Computed values

With G0W0@ωB97X-D3(BJ)//ωB97X-D3(BJ), we obtain for gaseous Mo(NtBu)2Me (name: bis(tert-butylimido)(methyl)molybdenum) (remark: not checked against measurements) a binding energy of occupied level 1 counted down from the HOMO, degenerate levels counted once of 7.1 eV, a binding energy of occupied level 2 counted down from the HOMO, degenerate levels counted once of 8.7 eV, a binding energy of occupied level 3 counted down from the HOMO, degenerate levels counted once of 8.7 eV, a binding energy of occupied level 4 counted down from the HOMO, degenerate levels counted once of 8.9 eV, a binding energy of occupied level 5 counted down from the HOMO, degenerate levels counted once of 9.7 eV and a binding energy of occupied level 6 counted down from the HOMO, degenerate levels counted once of 9.9 eV.
With G0W0@ωB97X-D3(BJ)//ωB97X-D3(BJ), we obtain for gaseous WF2 (name: tungsten difluoride) (remark: not checked against measurements; a ground state's spin is unsure) a binding energy of occupied level 1 counted down from the HOMO, degenerate levels counted once of 8.0 eV, a binding energy of occupied level 2 counted down from the HOMO, degenerate levels counted once of 9.5 eV, a binding energy of occupied level 3 counted down from the HOMO, degenerate levels counted once of 9.8 eV, a binding energy of occupied level 4 counted down from the HOMO, degenerate levels counted once of 15.9 eV, a binding energy of occupied level 5 counted down from the HOMO, degenerate levels counted once of 16.0 eV and a binding energy of occupied level 6 counted down from the HOMO, degenerate levels counted once of 16.6 eV.
With G0W0@ωB97X-D3(BJ)//ωB97X-D3(BJ), we obtain for gaseous NbEtCl4 (name: tetrachloro(ethyl)niobium) (remark: not checked against measurements) a binding energy of occupied level 1 counted down from the HOMO, degenerate levels counted once of 10.3 eV, a binding energy of occupied level 2 counted down from the HOMO, degenerate levels counted once of 11.1 eV, a binding energy of occupied level 3 counted down from the HOMO, degenerate levels counted once of 11.5 eV, a binding energy of occupied level 4 counted down from the HOMO, degenerate levels counted once of 11.9 eV, a binding energy of occupied level 5 counted down from the HOMO, degenerate levels counted once of 12.0 eV and a binding energy of occupied level 6 counted down from the HOMO, degenerate levels counted once of 12.4 eV.
Calculations on gaseous MoO(NMe2) (name: (dimethylamido)oxomolybdenum) with G0W0@ωB97X-D3(BJ)//ωB97X-D3(BJ) (remark: not checked against measurements) yield a binding energy of occupied level 1 counted down from the HOMO, degenerate levels counted once of 7.4 eV, a binding energy of occupied level 2 counted down from the HOMO, degenerate levels counted once of 8.0 eV, a binding energy of occupied level 3 counted down from the HOMO, degenerate levels counted once of 8.6 eV, a binding energy of occupied level 4 counted down from the HOMO, degenerate levels counted once of 9.3 eV, a binding energy of occupied level 5 counted down from the HOMO, degenerate levels counted once of 9.9 eV and a binding energy of occupied level 6 counted down from the HOMO, degenerate levels counted once of 11.0 eV.
Calculations on gaseous Si(GeH3)F3 (name: trifluoro(germyl)silane) with G0W0@ωB97X-D3(BJ)//ωB97X-D3(BJ) yield a binding energy of occupied level 1 counted down from the HOMO, degenerate levels counted once of 11.8 eV, a binding energy of occupied level 2 counted down from the HOMO, degenerate levels counted once of 13.0 eV, a binding energy of occupied level 3 counted down from the HOMO, degenerate levels counted once of 15.6 eV, a binding energy of occupied level 4 counted down from the HOMO, degenerate levels counted once of 16.1 eV, a binding energy of occupied level 5 counted down from the HOMO, degenerate levels counted once of 16.8 eV and a binding energy of occupied level 6 counted down from the HOMO, degenerate levels counted once of 17.3 eV.
Calculations on gaseous AgCl(C2H4) (name: chloro(ethylene)silver) with G0W0@ωB97X-D3(BJ)//ωB97X-D3(BJ) (remark: not checked against measurements) yield a binding energy of occupied level 1 counted down from the HOMO, degenerate levels counted once of 9.6 eV, a binding energy of occupied level 2 counted down from the HOMO, degenerate levels counted once of 10.0 eV, a binding energy of occupied level 3 counted down from the HOMO, degenerate levels counted once of 11.7 eV, a binding energy of occupied level 4 counted down from the HOMO, degenerate levels counted once of 12.7 eV, a binding energy of occupied level 5 counted down from the HOMO, degenerate levels counted once of 12.9 eV and a binding energy of occupied level 6 counted down from the HOMO, degenerate levels counted once of 14.0 eV.
With G0W0@ωB97X-D3(BJ)//ωB97X-D3(BJ), we obtain for gaseous B(CF3)3 (name: tris(trifluoromethyl)borane) a binding energy of occupied level 1 counted down from the HOMO, degenerate levels counted once of 13.9 eV, a binding energy of occupied level 2 counted down from the HOMO, degenerate levels counted once of 16.0 eV, a binding energy of occupied level 3 counted down from the HOMO, degenerate levels counted once of 16.0 eV, a binding energy of occupied level 4 counted down from the HOMO, degenerate levels counted once of 16.6 eV and a binding energy of occupied level 5 counted down from the HOMO, degenerate levels counted once of 17.6 eV.
With G0W0@ωB97X-D3(BJ)//ωB97X-D3(BJ), we obtain for gaseous AlMe2(AsH3) (name: (arsine)dimethylaluminium) (remark: not checked against measurements) a binding energy of occupied level 1 counted down from the HOMO, degenerate levels counted once of 6.3 eV, a binding energy of occupied level 2 counted down from the HOMO, degenerate levels counted once of 9.5 eV, a binding energy of occupied level 3 counted down from the HOMO, degenerate levels counted once of 9.8 eV, a binding energy of occupied level 4 counted down from the HOMO, degenerate levels counted once of 10.5 eV, a binding energy of occupied level 5 counted down from the HOMO, degenerate levels counted once of 12.9 eV and a binding energy of occupied level 6 counted down from the HOMO, degenerate levels counted once of 13.2 eV.
Calculations on gaseous In(tBu)3 (name: tris(tert-butyl)indium) with G0W0@ωB97X-D3(BJ)//ωB97X-D3(BJ) yield a binding energy of occupied level 1 counted down from the HOMO, degenerate levels counted once of 7.8 eV.
Calculations on gaseous ZnCpEt (name: (cyclopentadienyl)(ethyl)zinc) with G0W0@ωB97X-D3(BJ)//ωB97X-D3(BJ) yield a binding energy of occupied level 1 counted down from the HOMO, degenerate levels counted once of 8.7 eV.
With G0W0@ωB97X-D3(BJ)//ωB97X-D3(BJ), we obtain for gaseous HfMe4 (name: tetramethylhafnium) (remark: not checked against measurements) a binding energy of occupied level 1 counted down from the HOMO, degenerate levels counted once of 9.6 eV, a binding energy of occupied level 2 counted down from the HOMO, degenerate levels counted once of 10.9 eV, a binding energy of occupied level 3 counted down from the HOMO, degenerate levels counted once of 13.4 eV, a binding energy of occupied level 4 counted down from the HOMO, degenerate levels counted once of 13.8 eV and a binding energy of occupied level 5 counted down from the HOMO, degenerate levels counted once of 21.4 eV.
With G0W0@ωB97X-D3(BJ)//ωB97X-D3(BJ), we obtain for gaseous Si(NMe2)2(OEt) (name: bis(dimethylamido)(ethoxo)silicon) (remark: not checked against measurements) a binding energy of occupied level 1 counted down from the HOMO, degenerate levels counted once of 7.1 eV, a binding energy of occupied level 2 counted down from the HOMO, degenerate levels counted once of 8.6 eV, a binding energy of occupied level 3 counted down from the HOMO, degenerate levels counted once of 9.2 eV, a binding energy of occupied level 4 counted down from the HOMO, degenerate levels counted once of 10.9 eV, a binding energy of occupied level 5 counted down from the HOMO, degenerate levels counted once of 11.3 eV and a binding energy of occupied level 6 counted down from the HOMO, degenerate levels counted once of 12.3 eV.
With G0W0@ωB97X-D3(BJ)//ωB97X-D3(BJ), we obtain for gaseous Ag(OH) (name: hydroxosilver) (remark: not checked against measurements) a binding energy of occupied level 1 counted down from the HOMO, degenerate levels counted once of 9.2 eV, a binding energy of occupied level 2 counted down from the HOMO, degenerate levels counted once of 11.9 eV, a binding energy of occupied level 3 counted down from the HOMO, degenerate levels counted once of 12.9 eV, a binding energy of occupied level 4 counted down from the HOMO, degenerate levels counted once of 14.6 eV and a binding energy of occupied level 5 counted down from the HOMO, degenerate levels counted once of 27.7 eV.
With G0W0@ωB97X-D3(BJ)//ωB97X-D3(BJ), we obtain for gaseous MgClI (name: chloroiodomagnesium) a binding energy of occupied level 1 counted down from the HOMO, degenerate levels counted once of 10.2 eV.
Calculations on gaseous W(CO)3(N2) (name: tricarbonyl(dinitrogen)tungsten) with G0W0@ωB97X-D3(BJ)//ωB97X-D3(BJ) (remark: not checked against measurements) yield a binding energy of occupied level 1 counted down from the HOMO, degenerate levels counted once of 7.8 eV, a binding energy of occupied level 2 counted down from the HOMO, degenerate levels counted once of 8.0 eV, a binding energy of occupied level 3 counted down from the HOMO, degenerate levels counted once of 14.1 eV, a binding energy of occupied level 4 counted down from the HOMO, degenerate levels counted once of 14.5 eV, a binding energy of occupied level 5 counted down from the HOMO, degenerate levels counted once of 15.0 eV and a binding energy of occupied level 6 counted down from the HOMO, degenerate levels counted once of 15.3 eV.
Calculations on gaseous V(SiH3)3 (name: tris(silyl)vanadium) with G0W0@ωB97X-D3(BJ)//ωB97X-D3(BJ) (remark: not checked against measurements) yield a binding energy of occupied level 1 counted down from the HOMO, degenerate levels counted once of 7.1 eV, a binding energy of occupied level 2 counted down from the HOMO, degenerate levels counted once of 7.7 eV, a binding energy of occupied level 3 counted down from the HOMO, degenerate levels counted once of 7.9 eV, a binding energy of occupied level 4 counted down from the HOMO, degenerate levels counted once of 8.0 eV, a binding energy of occupied level 5 counted down from the HOMO, degenerate levels counted once of 8.1 eV and a binding energy of occupied level 6 counted down from the HOMO, degenerate levels counted once of 10.5 eV.
With G0W0@ωB97X-D3(BJ)//ωB97X-D3(BJ), we obtain for gaseous Ni(PF3) (name: (trifluorophosphine)nickel) (remark: not checked against measurements) a binding energy of occupied level 1 counted down from the HOMO, degenerate levels counted once of 7.5 eV, a binding energy of occupied level 2 counted down from the HOMO, degenerate levels counted once of 7.6 eV, a binding energy of occupied level 3 counted down from the HOMO, degenerate levels counted once of 8.1 eV, a binding energy of occupied level 4 counted down from the HOMO, degenerate levels counted once of 13.0 eV, a binding energy of occupied level 5 counted down from the HOMO, degenerate levels counted once of 15.3 eV and a binding energy of occupied level 6 counted down from the HOMO, degenerate levels counted once of 15.7 eV.
With G0W0@ωB97X-D3(BJ)//ωB97X-D3(BJ), we obtain for gaseous Au(C2H4) (name: (ethylene)gold) (remark: not checked against measurements) a binding energy of occupied level 1 counted down from the HOMO, degenerate levels counted once of 6.9 eV, a binding energy of occupied level 2 counted down from the HOMO, degenerate levels counted once of 9.6 eV, a binding energy of occupied level 3 counted down from the HOMO, degenerate levels counted once of 9.9 eV, a binding energy of occupied level 4 counted down from the HOMO, degenerate levels counted once of 10.2 eV, a binding energy of occupied level 5 counted down from the HOMO, degenerate levels counted once of 10.5 eV and a binding energy of occupied level 6 counted down from the HOMO, degenerate levels counted once of 10.6 eV.
Calculations on gaseous SnMe3Ph (name: trimethyl(phenyl)tin) with G0W0@ωB97X-D3(BJ)//ωB97X-D3(BJ) yield a binding energy of occupied level 1 counted down from the HOMO, degenerate levels counted once of 9.0 eV.
Calculations on gaseous MgCl(SMe) (name: chloro(methanethiolato)magnesium) with G0W0@ωB97X-D3(BJ)//ωB97X-D3(BJ) yield a binding energy of occupied level 1 counted down from the HOMO, degenerate levels counted once of 9.2 eV.
With G0W0@ωB97X-D3(BJ)//ωB97X-D3(BJ), we obtain for gaseous SeCl(NEt2) (name: chloro(diethylamido)selenium) a binding energy of occupied level 1 counted down from the HOMO, degenerate levels counted once of 8.7 eV, a binding energy of occupied level 2 counted down from the HOMO, degenerate levels counted once of 9.5 eV, a binding energy of occupied level 3 counted down from the HOMO, degenerate levels counted once of 11.1 eV, a binding energy of occupied level 4 counted down from the HOMO, degenerate levels counted once of 11.8 eV, a binding energy of occupied level 5 counted down from the HOMO, degenerate levels counted once of 12.3 eV and a binding energy of occupied level 6 counted down from the HOMO, degenerate levels counted once of 12.7 eV.
With G0W0@ωB97X-D3(BJ)//ωB97X-D3(BJ), we obtain for gaseous C3H6 (name: propene) a binding energy of occupied level 1 counted down from the HOMO, degenerate levels counted once of 10.0 eV, a binding energy of occupied level 2 counted down from the HOMO, degenerate levels counted once of 12.7 eV, a binding energy of occupied level 3 counted down from the HOMO, degenerate levels counted once of 13.5 eV, a binding energy of occupied level 4 counted down from the HOMO, degenerate levels counted once of 14.7 eV, a binding energy of occupied level 5 counted down from the HOMO, degenerate levels counted once of 14.8 eV and a binding energy of occupied level 6 counted down from the HOMO, degenerate levels counted once of 16.2 eV.
Calculations on gaseous AlEtCl2 (name: dichloro(ethyl)aluminium) with G0W0@ωB97X-D3(BJ)//ωB97X-D3(BJ) yield a binding energy of occupied level 1 counted down from the HOMO, degenerate levels counted once of 10.8 eV.
Calculations on gaseous NbO(OH)3 (name: trihydroxooxoniobium) with G0W0@ωB97X-D3(BJ)//ωB97X-D3(BJ) (remark: not checked against measurements) yield a binding energy of occupied level 1 counted down from the HOMO, degenerate levels counted once of 11.9 eV, a binding energy of occupied level 2 counted down from the HOMO, degenerate levels counted once of 12.2 eV, a binding energy of occupied level 3 counted down from the HOMO, degenerate levels counted once of 13.6 eV, a binding energy of occupied level 4 counted down from the HOMO, degenerate levels counted once of 17.2 eV, a binding energy of occupied level 5 counted down from the HOMO, degenerate levels counted once of 26.7 eV and a binding energy of occupied level 6 counted down from the HOMO, degenerate levels counted once of 30.7 eV.